| compound | space group | case | theory | remark | result |
|---|---|---|---|---|---|
| BaGe3O4 | P-62c | +0.8% biaxial strain in the (10-10) plane | PET-OMat-S (machine-learned potential) | - | strain energy per atom 1.034 meV/atom; mean in-plane stress σ$_∥$ (positive = tensile) 0.647 GPa |
| Cr3Ir | Pm-3n | +3% biaxial strain in the (001) plane, other dimensions held | PET-OMat-S (machine-learned potential) | - | strain energy per atom 33.59 meV/atom; mean in-plane stress σ$_∥$ (positive = tensile) 12.19 GPa |
| GeSiO4 | Fdd2 | +3% uniaxial strain along [001], other dimensions held | r2SCAN meta-GGA | doubtful | strain energy per atom 5.614 meV/atom |
| intermetallic CrRh$_3$ | Pm$\bar{3}$m, cubic | +2.4% axial strain in the [111] direction | SevenNet-0 (machine-learned potential) | - | strain energy per atom 6.303 meV/atom; uniaxial stress σ (positive in tension) 6.061 GPa |
| intermetallic HfMnCoPt | Pmmm, orthorhombic | (001) biaxial strain, ε$_∥$ = +1%, ε$_⊥$ = 0 | MACE-MPA-0 (machine-learned potential) | - | strain energy per atom 3.917 meV/atom; mean in-plane stress σ$_∥$ (positive = tensile) 4.128 GPa |
| hafnium palladium silicide HfPdSi | Pnma, orthorhombic | (001) in-plane biaxial strain of -3% | PET-MAD-S 1.6 (machine-learned potential) | - | strain energy per atom 29.69 meV/atom; mean in-plane stress σ$_∥$ (positive = tensile) -10.36 GPa |
| manganese copper sulfide MnCu$_4$S$_5$ | I$\bar{4}$, tetragonal | (001) biaxial strain, ε$_∥$ = +2%, ε$_⊥$ = 0 | MACE-MPA-0 (machine-learned potential) | - | strain energy per atom 6.396 meV/atom; mean in-plane stress σ$_∥$ (positive = tensile) 2.746 GPa |
| Pb5SnZnSe7 | R3m | +1% uniaxial strain along [0001] | PET-OMAD-S (machine-learned potential) | - | strain energy per atom 0.320 meV/atom; uniaxial stress σ (positive in tension) 0.402 GPa |
| silver copper phosphide AgCu$_5$P | P4/mmm, tetragonal | (100) in-plane biaxial strain of +2.4% | MACE-MPA-0 (machine-learned potential) | - | strain energy per atom 5.012 meV/atom; mean in-plane stress σ$_∥$ (positive = tensile) 2.191 GPa |
| thortveitite-type indium pyrosilicate | - | +0.8% axial strain in the [001] direction | DFT (PBEsol) | - | strain energy per atom 0.301 meV/atom; uniaxial stress σ (positive in tension) 1.159 GPa |
| alpha-carbon monoxide | P2$_1$3, cubic | -1.2% axial strain in the [001] direction | HSE06+D3 | doubtful: the cell may not be fully relaxed | strain energy per atom 0.959 meV/atom; uniaxial stress σ (positive in tension) 0.181 GPa |
| B5AlP5As | P3m1 | +3% uniaxial strain along [11-20] | GFN1-xTB (tight binding) | - | strain energy per atom 9.177 meV/atom; uniaxial stress σ (positive in tension) 7.016 GPa |
| Li$_2$SnGeS$_4$ | Cm, monoclinic | (100) biaxial strain, ε$_∥$ = -1.5%, ε$_⊥$ = 0 | LAK | - | strain energy per atom 3.279 meV/atom; mean in-plane stress σ$_∥$ (positive = tensile) -1.571 GPa |
| Mn8Sn | I4/mmm | +1% uniaxial strain along [001] | PET-OMat-S (machine-learned potential) | - | strain energy per atom 0.454 meV/atom; uniaxial stress σ (positive in tension) 1.174 GPa |
| intermetallic Ba$_3$In$_2$Bi$_4$ | C2/m, monoclinic | +1.5% axial strain in the [001] direction | PET-OMAD-S (machine-learned potential) | - | strain energy per atom 0.756 meV/atom; uniaxial stress σ (positive in tension) 0.400 GPa |
| NpCu4Al8 | I4/mmm | +4.5% biaxial strain in the (001) plane | DFT (PBEsol) | - | strain energy per atom 40.88 meV/atom; mean in-plane stress σ$_∥$ (positive = tensile) 8.764 GPa |
| La$_5$As$_4$Bi | I4/mmm, tetragonal | -2% axial strain in the [110] direction | SevenNet-0 (machine-learned potential) | - | strain energy per atom 4.743 meV/atom; uniaxial stress σ (positive in tension) -2.525 GPa |
| lanthanum lutetium scandium oxide La$_3$LuSc$_2$O$_9$ | P3m1, trigonal | (0001) biaxial strain, ε$_∥$ = -3%, ε$_⊥$ = 0 | DFT (PBEsol) | - | strain energy per atom 31.59 meV/atom; mean in-plane stress σ$_∥$ (positive = tensile) -12.76 GPa |
| intermetallic LaAuGa$_6$ | P4/mmm, tetragonal | (001) in-plane biaxial strain of +3% | PET-OMAD-S (machine-learned potential) | - | strain energy per atom 10.12 meV/atom; mean in-plane stress σ$_∥$ (positive = tensile) 2.739 GPa |
| intermetallic Mn$_5$Fe$_2$Co$_3$ | P4/mmm, tetragonal | (100) biaxial strain, ε$_∥$ = +2%, ε$_⊥$ = 0 | SevenNet-l3i5 (machine-learned potential) | - | strain energy per atom 8.991 meV/atom; mean in-plane stress σ$_∥$ (positive = tensile) 5.665 GPa |
| SnSiO4 | P312 | +1.5% biaxial strain in the (0001) plane | DFT (PBEsol) | - | strain energy per atom 3.661 meV/atom; mean in-plane stress σ$_∥$ (positive = tensile) 2.167 GPa |
| ZrO2 | P42/nmc | +1.5% shear strain between [001] and [110] | rigid-ion Morse (force field) | doubtful | strain energy per atom 0.859 meV/atom; τ$_{shear}$ 1.667 GPa |
| ZrTiO4 | Pmmm | +2.4% uniaxial strain along [010], other dimensions held | rigid-ion Morse (force field) | - | strain energy per atom 9.628 meV/atom; uniaxial stress σ (positive in tension) 10.50 GPa |
| PrVOSe$_2$ | C2/m, monoclinic | (001) in-plane biaxial strain of -1.5% | PET-OMat-S (machine-learned potential) | - | strain energy per atom 4.730 meV/atom; mean in-plane stress σ$_∥$ (positive = tensile) -2.632 GPa |